Computed values

aluminum nitride, (V(N) + V(Al)) complex, charge -2; r²SCAN (remark: such values missed their lab check, which had only other elements); mean initial-state Al 2p binding energy shift of 3 atoms at 2.3 Å from the defect centre, relative to the pristine crystal: -0.26 eV; aluminum 2p initial-state chemical shift in binding energy, referenced to the perfect lattice and averaged over the 2 atoms in the lower-valued of 2 distinct sets lying 3.2 Å from the centre of the defect: -1.36 eV; average initial-state Al 2p core-level shift (CLS, binding-energy scale) from pristine bulk for 2 atoms in the shell 3.2 Å from the defect center, higher in value of the shell's 2 environments: -1.30 eV; mean initial-state Al 2p binding energy shift of 2 atoms at 3.6 Å from the defect centre, relative to the pristine crystal: -1.25 eV; mean initial-state Al 2p binding energy shift of 2 atoms at 3.9 Å from the defect centre, relative to the pristine crystal: -1.35 eV
corundum (aluminum oxide), H(i) defect, charge -1; r²SCAN (remark: such values missed their lab check, which had only other elements); mean initial-state Al 2p binding energy shift of 2 atoms at 1.6 Å from the defect centre, relative to the pristine crystal: -0.36 eV; mean initial-state Al 2p binding energy shift of 6 atoms at 2.8 Å from the defect centre, relative to the pristine crystal: -0.30 eV